crystal & space group & functional & formation enthalpy [eV per atom] \\
\hline
Al$_4$BP$_5$ & R3m & HSE06 hybrid DFT & -0.51 \\